DFT-LDA predicts that MgScNO [P4/mmm] (at 2.5 GPa) has a calculated band gap of 0.7 eV.
CAM-B3LYP+SOC gives K2InI5 [C2] a calculated band gap of 5.3 eV.
DFT (PBEsol) gives LiCuGa2Se4 [I-4] an elastic Debye temperature θD of 257.3 K.
PET-OMat-S (machine-learned potential) gives InGa2P2As [I-4m2] an enthalpy of formation of -0.3 eV per atom.
DFT (PBEsol) predicts that ordered Sn0.75Ge0.25S2 [P1] has a longitudinal sound speed in the polycrystalline material of 2.635 km s⁻¹, an aggregate shear-wave velocity VS of 1.549 km s⁻¹ and an elastic Debye temperature θD of 171.2 K.
SevenNet-0 (machine-learned potential) predicts that Hf2InC MAX phase has a lowest q = 0 optical phonon frequency ν_opt (minus sign if imaginary) of 32.20 cm-1.
r2SCAN+SOC predicts that W2TiMoTe8 [P-6m2] (under uniaxial strain of +1.5% in the [11-20] direction) has a calculated band gap of 0.0 eV.
AM05 gives Ti2Ru3Al [P4/mmm] (ε_biax = +3.6% in the (001) plane) a near-Fermi-level density of states (DOS, window half-width ≈ 0.2 eV) of 0.485 states/eV per atom, an elastic strain energy of 46.63 meV per atom and a mean in-plane stress (negative in compression) of 14.68 GPa.
r2SCAN+D3(BJ) predicts that Hf3SSe2Te3 [P3m1] ((0001)-plane biaxial strain: -4.5%, cell clamped out of plane) has a lowest q = 0 optical phonon frequency ν_opt (minus sign if imaginary) of 21.20 cm-1.
r2SCAN+D3(BJ) gives HfPt2SSe5 [P3m1] a lowest q = 0 optical phonon frequency ν_opt (minus sign if imaginary) of 21.29 cm-1.
DFT (r2SCAN) gives Cd2Pb2AsP2Sb [C2] a volume of 30 Å³/atom.
hybrid DFT (HSE06) gives TiNH [F-43m] (at the lattice parameters of ZrNH) a calculated band gap of 1.3 eV.
BEEF-vdW predicts that CaZnO2 [P3121] has a lowest q = 0 optical phonon frequency ν_opt (minus sign if imaginary) of 35.00 cm-1.
SevenNet-l3i5 (machine-learned potential) predicts that YCrSi [P4/nmm] (remark: not the ground state; without LO-TO splitting) has a highest-frequency Γ mode without LO–TO splitting of 337 cm-1.
MACE-MPA-0+D3(BJ) (machine-learned potential) predicts that Ba2SbNbO6 [C2/m] has a lowest q = 0 optical phonon frequency ν_opt (minus sign if imaginary) of -88.13 cm-1.
DFT (PBEsol) predicts that SrSn2 [I41/amd] has an ab-plane ρ × λ of 23.28 10⁻¹⁶ Ω m², a ρ0λ along c of 18.51 10⁻¹⁶ Ω m², a Poisson's ratio (Voigt–Reuss–Hill average) of 0.351, a longitudinal sound speed in the polycrystalline material of 3.126 km s⁻¹, an aggregate shear-wave velocity VS of 1.498 km s⁻¹ and an elastic Debye temperature θD of 157.8 K.